Simulation summary

At the HSE06 level, H in an interstitial position adjacent to substitutional Zn on the Al site in wurtzite aluminium nitride (charge +1, spin 1/2, about Cs symmetry, nucleus: Al with 4 N at 1.88 to 1.90 Å, 4.94 Å from the atom with the most spin, mean of 2 alike) (remark: rough, as it's sensitive to the k-mesh; the isotropic part lacks core polarization) shows an a<sub>iso</sub>(²⁷Al) of -6.30 MHz and an axial part b of the aluminum-27 hyperfine interaction (A∥ = A<sub>iso</sub> + 2b) of 1.67 MHz.
At the r2SCAN on HSE06 geometries level, Na on Al's site in alpha-Al2O3 (R-3c) (charge 0, spin 1, about C1 symmetry, nucleus: Al with 6 O at 1.83 to 2.00 Å, 1.86 Å from the atom with the most spin, mean of 2 alike) (remark: the isotropic part lacks core polarization) shows an a<sub>iso</sub>(²⁷Al) of -8.28 MHz and an axial part b of the aluminum-27 hyperfine interaction (A∥ = A<sub>iso</sub> + 2b) of 0.40 MHz.
At the HSE06 level, substitutional Al on the Ge site in hexagonal germanium(IV) oxide (charge 0, spin 1/2, about C1 symmetry, nucleus: Al with 4 O at 1.70 to 1.87 Å, part of the defect, 1.87 Å from the atom with the most spin) (remark: HSE06, which gave the structure, may spread the hole too far; the isotropic part lacks core polarization) shows an a<sub>iso</sub>(²⁷Al) of -23.9 MHz and an axial part b of the aluminum-27 hyperfine interaction (A∥ = A<sub>iso</sub> + 2b) of 0.92 MHz.
At the r2SCAN on HSE06 geometries level, substitutional W on the Hf site adjacent to substitutional Al on the Hf site in ordered Hf<sub>0.5</sub>Zr<sub>0.5</sub>O<sub>2</sub> (Pc) (polar orthorhombic phase, Hf and Zr in alternate (001) planes, charge -2, spin 3/2, about C1 symmetry, nucleus: Al with 6 O at 1.87 to 2.12 Å, part of the defect, 3.71 Å from the atom with the most spin) (remark: the isotropic part lacks core polarization) shows an a<sub>iso</sub>(²⁷Al) of 1.66 MHz and an axial part b of the aluminum-27 hyperfine interaction (A∥ = A<sub>iso</sub> + 2b) of 0.44 MHz.